rev-vdW-DF2 gives one gallium atom incorporated substitutionally on the silicon sublattice of tetragonal MoSi2 at 2.3 Å below the Mo/Si-terminated (110) surface a height of Ga above the clean surface's top atoms of -2.25 Å, a displacement of Ga from the lattice site of 0.03 Å, a distance from Ga to the nearest Si of 2.58 Å, a distance from Ga to the nearest Mo of 2.62 Å, a Bader charge of Ga of 0.10 e and a largest displacement of a host atom of 0.10 Å.